DFT results

Mg3V2O8 (Cmce), +1% biaxial (001) strain at constant perpendicular cell length; PET-MAD-S 1.6+D3(BJ) (machine-learned potential); total energy per atom referenced to zero strain: 1.824 meV per atom; mean in-plane stress σ∥ (positive = tensile): 2.621 GPa
hcp Au (P63/mmc), -1% uniaxial strain along [11-20]; HSE12s (remark: doubtful: the k-mesh, or the interpolation on it, may be too coarse; without LO-TO splitting); highest-frequency Γ mode without LO–TO splitting: 141 cm-1
Al3P2As (Imm2); DFT-LDA (remark: doubtful); CBM effective mass: 0.31 m_e
Cu4ZnAl (C2/m), +1.5% biaxial (100) strain at constant perpendicular cell length; DFT-LDA; density of states within about 0.2 eV of the Fermi energy: 0.272 states/eV per atom
NBrCl (P-1), +2.4% biaxial (100) strain at constant perpendicular cell length; HSE06+D3; average nearest-neighbour interatomic distance: 1.951 Å; minimum first-shell distance around Cl: 2.375 Å; longest center-to-vertex distance in the Cl coordination polyhedron: 2.375 Å
Zr2RuHg (P4/mmm); DFT (PBEsol) (remark: without LO-TO splitting); highest-frequency Γ mode without LO–TO splitting: 221 cm-1
Ag2HgGeSe4 (I-42m); r2SCAN meta-GGA; calculated band gap: 0.0 eV
MoPAs (Cmc2_1), biaxial ε∥ = -0.75%, (001) plane; LAK; density of states within about 0.2 eV of the Fermi energy: 0.146 states/eV per atom
TaNbO2I6 (Cm); rVV10; highest Gamma-point phonon wavenumber of the calculated cell: 412.9 cm-1
TiNbAlN (P-6m2); r2SCAN meta-GGA; phonon contribution to the basal-plane electrical resistivity at room temperature: 19.18 uOhm cm; phonon-limited electrical resistivity ρc at room temperature: 69.71 uOhm cm; λ: 0.382; mean free path of electrons at room temperature: 5.864 nm
Sn5SSe3Te (R3m), uniaxial [0001] strain of -1.5%; SevenNet-l3i5 (machine-learned potential); lowest zone-centre optic mode frequency (negative when imaginary): -58.82 cm-1
Mg2GeSn (I4/mmm); HISS+SOC; calculated band gap: 0.0 eV
Ag2CdI4 (P-42m); PET-MAD-S 1.6 (machine-learned potential); E_f: -0.6 eV/atom
K2InBiI6 (R3); r2SCAN meta-GGA; mh* (harmonic average over directions): 0.236 m_e; highest Gamma-point phonon wavenumber of the calculated cell: 107.4 cm-1
CaIn4Bi2 (C2/m); DFT-LDA; density of states within about 0.4 eV of the Fermi energy: 0.468 states/eV per atom
Zr3TaNi2 (Fmm2); r2SCAN meta-GGA; λ: 0.558; mean free path of electrons at room temperature: 2.439 nm